{"compound": "Pd3Au2In3", "space_group": "P63/mcm, No. 193", "system": "substitutional Pt impurity at the Au site, 1-in-8 replacement", "method": "r²SCAN", "substitution energy E_sub [eV]": -0.14}
{"compound": "GeBiTe3", "space_group": "P-31m, No. 162", "system": "substitutional P impurity at the Te site, 1-in-18 replacement", "method": "rVV10", "calculated energy gap between occupied and unoccupied states [eV]": 0.000}
{"compound": "TaW2", "space_group": "P21/m, No. 11", "method": "r²SCAN", "θ_D from elastic constants [K]": 343.3}
{"compound": "LaScNi2Sn2", "space_group": "P-3m1", "system": "(10-10) surface, 15.3 Å film", "method": "r²SCAN", "electron work function [eV]": 4.60}
{"compound": "Sb3Se2", "space_group": "R-3m", "system": "neutral Sb interstitial, 35-atom cell", "method": "optB88-vdW", "near-Fermi-level density of states (DOS, window half-width ≈ 0.4 eV) [states/eV per atom]": 0.367}
{"compound": "ZrAg5", "space_group": "P4/mmm, No. 123", "system": "(110) slab, 8.3 Å thick", "method": "GGA-PBEsol", "near-Fermi-level density of states (DOS, window half-width ≈ 0.2 eV) [states/eV per atom]": 0.611}
{"compound": "GaAl2P2Sb", "space_group": "Imm2", "method": "HSE", "calculated largest gap near E_F [eV]": 1.460, "calculated energy gap between occupied and unoccupied states [eV]": 1.460}
{"compound": "PrIr2Ge2", "space_group": "P4/nmm, No. 129", "system": "(100) slab, 4.2 Å thick", "method": "GGA-PBEsol", "net magnetization [μB/atom]": 0.37}